Computed values

r²SCAN+rVV10 run on a free-standing (010) film of 5 cation layers cut from polar orthorhombic (Pca21) Hf0.5Zr0.5O2, polar axis c, Hf and Zr in alternate planes, bare (remark: not checked against measurements; it may have no barrier to the lower form; only metastable) finished: surface stress σ_s parallel to the 5.06 Å side of the cell (+ tensile, − compressive) = 0.41 N/m, tension-positive surface stress at right angles to the cell's 5.06 Å side = 3.71 N/m, magnitude of the surface shear stress along the 5.06 Å cell edge = 3.16 N/m